- p(2×1)-O/Mo(110) (0.5 ML, threefold hollow), N atom (bonded to 2 C) of intact adsorbed 1,2,4-triazole, adsorbate coverage of 0.89 per nm²: r2SCAN ΔSCF on r2SCAN+rVV10 geometries (remark: its lab check passed, but had no case like this) Fermi-referenced N 1s XPS binding energy calibrated to a single measured peak 399.11 eV
- initially bare Ru(0001), after adsorbing 4.0 Br per nm², removal of one surface atom as Ru(g), 0.76 nm² cell: RPBE//r2SCAN+rVV10 (remark: not checked against measurements; an upper bound) removal energy at the easiest site found, with any ligands taken from the surface 7.16 eV
- gas-phase reaction Cu(iPr-amd)2 + H2O → Cu(OH)(iPr-amd) + HiPr-amd, iPr-amd: N,N'-diisopropylacetamidinato: r2SCAN-D4//ωB97M-V (remark: not checked against measurements; the saddle lies below the separated products; the reactants first form a complex; the barrier from the reactants' complex may be much higher) ΔH‡ (298 K), one step, relative to separated reactants -49.6 kJ/mol
- silicon [Fd-3m], pure shear stress on the (110) plane in the [1-10] direction: r²SCAN normal strain εn across the shear plane at γ = 42% -10.1 %
- LiTi3S6 [P-3m1], r2SCAN structure: LAK + Boltzmann transport with a constant mean free path (remark: not checked against measurements; without dispersion, so weakly bound layers or chains may lie too far apart) transverse orbital magnetoresistance Δρ/ρ at Bλ = 100 T nm (averaged over three axes) 1.5 %, transverse orbital magnetoresistance Δρ/ρ at Bλ = 1000 T nm (averaged over three axes) 72 %, three-axis-averaged longitudinal orbital magnetoresistance at Bλ = 100 T·nm 0.56 %, three-axis-averaged longitudinal orbital magnetoresistance at Bλ = 1000 T·nm 36 %
- Cr adatom on a free-standing 1T-PtSe2 monolayer with a nearest-neighbour Se divacancy across the layer, one vacancy in the top and one in the bottom face: rev-vdW-DF2 on r2SCAN+rVV10 geometries (remark: the same calculation in r2SCAN+rVV10 missed its lab check; a lower state that displaces an atom of the sheet isn't counted) maximum binding energy over all sites, relative to the free atom (positive = bound) 3.56 eV, most favourable site energy, adatom on the perfect sheet taken as zero -1.92 eV
- m-HfO2(-111), clean surface, ligand transfer O* + CCl4 → O-CCl3* + Cl*, which hands Cl to a top Hf atom (originally bonded to 6 O), 1.31 nm² supercell: RPBE//r2SCAN+rVV10 (remark: not checked against measurements) initial-state adsorption energy E_ads (negative values indicate binding) 0.38 eV
- gas-phase ion-pair formation e⁻ + NiCp → Ni⁺ + Cp⁻ + e⁻: ωB97M-V//ωB97X-D3(BJ) (remark: not checked against measurements; unsure, as CCSD(T) disagrees) 0 K thermochemical limit for the reaction 8.65 eV
- Rh [Fm-3m], free-standing 1.76 nm thick (111) film, 8 atomic layers, with 8 N atoms/nm² adsorbed in an ordered layer on the top face, 300 K, current along [1-21]: RPBE on rescaled r2SCAN geometries (remark: not checked against measurements; functionals differ widely on its moments) conductance per unit width in the ballistic limit 35.4 G₀/nm, Sharvin conductance per unit area 1.54 ×10¹⁵ S/m², ballistic conductance per area normalized to the bulk value 0.684, CRTA conductivity divided by the bulk value at identical τ 0.474
- H2O adsorbed on the clean m-ZrO2(001) surface, coverage 0.93 per nm², reacted: split into OH (on Zr) and H (on O), 1 O-H bond opened: RPBE-D3//r2SCAN+rVV10 (remark: the surface is metastable, as it has a lower form; other products may be lower) reactive adsorption energy relative to the gas-phase molecule (negative = exothermic) -1.94 eV
- an isolated pair of neutral F and Pt atoms, lowest electronic state found, relative to the separate atoms: scalar-relativistic CCSD(T) (remark: not checked against measurements; lacks spin-orbit coupling, which matters here) interatomic potential at 1.4 Å 3.749 eV, interatomic potential at 1.5 Å 0.078 eV, interatomic potential at 1.6 Å -1.927 eV
- gas-phase elimination of an atomic oxygen anion from ReOCl⁻ to leave ReCl: ωB97M-V//ωB97X-D3(BJ) (remark: not checked against measurements; a ground state's spin is unsure) reaction energy for dissociation at 0 K 7.06 eV
- Pt(MeCp)(CH2)(CH3)2 adsorbed on Pt(111): rev-vdW-DF2 Bader charge on the adsorbate (net) 0.28 e, adsorbate-induced work function change, one adsorbate per 1.69 nm² -1.09 eV, maximum harmonic vibrational wavenumber of the adsorbate 3054 cm^-1
- gas-phase reaction Si(CH3)3(N(CH3)2) + Si(OH)(CH3)(OSiH3)2 → Si(CH3)(OSiH3)2(OSi(CH3)3) + HN(CH3)2, second reactant: a molecular model of a silanol beside a methyl; surface modeled: a low-k organosilicate: PW6B95-D3(BJ)//ωB97X-D3(BJ) (remark: not checked against measurements; part of the path wasn't followed, so the barrier may be higher) enthalpy barrier at 298 K with respect to the free reactants on the singlet potential energy surface 23.7 kJ/mol
- CH2CHCC* on Al/Co-terminated CoAl(110): RPBE//rev-vdW-DF2 (remark: the same calculation in rev-vdW-DF2 missed its lab check) E_f (vs. CH4(g), H2(g)) 5.86 eV
- SiHBr3 adsorbed on the Si-terminated (112) surface of tetragonal MoSi2: optB88-vdW//rev-vdW-DF2 (remark: the same calculation in rev-vdW-DF2 missed its lab check on binding energies) adsorption Gibbs free energy ΔG_ads(T, p) at T = 200 °C and p = 10 Pa, harmonic approximation 0.67 eV, adsorption Gibbs free energy ΔG_ads(T, p) at T = 300 °C and p = 10 Pa, harmonic approximation 0.92 eV, adsorption Gibbs free energy ΔG_ads(T, p) at T = 400 °C and p = 10 Pa, harmonic approximation 1.17 eV